First-principles data

t-HfO2:Nd (P42/nmc) with 6.25% Nd on the cation sublattice and 1.56% charge-compensating V_O on the O sublattice, stress-free, one quasi-random Hf30Nd2O63 cell by r²SCAN+rVV10 (remark: the tetragonal cell is distorted, and is tetragonal only on average) → average dynamical charge of Nd, Born (transverse) 4.12 e, average dynamical charge of Hf, Born (transverse) 5.23 e, average dynamical charge of O, Born (transverse) -2.62 e